Compound & Space group & Case & Theory & Volume [Å³/atom] \\
\hline
trigonal ordered Cd$_{0.5}$Zn$_{0.5}$S & P3m1 & - & PET-MAD-S 1.6 (machine-learned potential) & 22.4 \\
rhombohedral In$_2$PBi & R3m & -0.8% uniaxial strain along [11-20] & DFT (PBEsol) & 31.2 \\